DFT results

rev-vdW-DF2//r²SCAN+rVV10 gives the reaction Ru(EtCp)2 → C14H17Ru* + H* (by C-H scission; Ru(EtCp)2 = bis(ethylcyclopentadienyl)ruthenium) at a full inhibitor layer of benzaldehyde (bound by benzaldehyde → C7H5O* + ½ H2; 2.5 per nm²) on bare Ru(0001) (1.57 nm² cell) (remark: not checked against measurements; the inhibitors move aside, over an unknown barrier) a transition-state energy relative to the separated reactants of 1.30 eV, a surface reaction barrier starting from the adsorbed state of 2.20 eV, an ETS(inhibited) − ETS(uninhibited), each at its best site of 3.14 eV and a ΔE_rxn (separated reactants → adsorbed products) of 1.05 eV.
scalar-relativistic PBE0 predicts that an isolated pair of neutral He and Fe atoms (lowest electronic state found, relative to the separate atoms) (remark: not checked against measurements) has a two-body interaction energy at 0.05 Å separation of 10375.7 eV, a two-body interaction energy at 0.07 Å separation of 6553.8 eV, a two-body interaction energy at 0.1 Å separation of 3870.7 eV, a two-body interaction energy at 0.125 Å separation of 2726.3 eV, a two-body interaction energy at 0.15 Å separation of 2017.3 eV and a two-body interaction energy at 0.2 Å separation of 1198.9 eV.
ωB97X-D3(BJ) predicts that the gas-phase oxidative addition RhCl(CO) + N2H4 → Rh(NH2)2Cl(CO) has a cleaved N-N bond distance in the product of 3.59 angstrom, a Mayer bond order of the broken N–N bond in the product of 0.20, a new Rh–N bond length in the product of 1.86 angstrom, a Mayer bond order of the new Rh-N bond in the product of 1.19 and a Hirshfeld (stockholder) charge of rhodium in the product of 0.42 e.
HSE06 ΔSCF gives a Ga atom (bonded to 1 H at 1.57 Å, 1 O at 1.86 Å and 2 As at 2.48 to 2.59 Å; 0.5 Å into the In0.5Ga0.5As from the interface) in a stack of Al2O3 on cation-terminated In0.5Ga0.5As(001) (remark: atoms' shifts narrowly missed their lab check; one small model of the interface; the alloy is an ordered stand-in) an EB − ⟨EB⟩ for Ga 2p (average taken inside the In0.5Ga0.5As) of -0.42 eV.